{"formula": "Mg2ZnSSeTe", "sg": "C2, monoclinic", "xc": "hybrid DFT (HSE06)", "heat of formation [eV per atom]": -1.14}
{"formula": "ZrNbAs2", "sg": "P63mc, hexagonal", "xc": "r2SCAN+D3(BJ)", "heat of formation [eV per atom]": -0.95}
{"formula": "HfTiMnIr", "sg": "P4mm, tetragonal", "xc": "hybrid DFT (HSE06)", "heat of formation [eV per atom]": -0.40}
{"formula": "HfCu", "sg": "P4/nmm, tetragonal", "xc": "HISS", "Debye temperature Θ_D from the average sound velocity [K]": 300.4}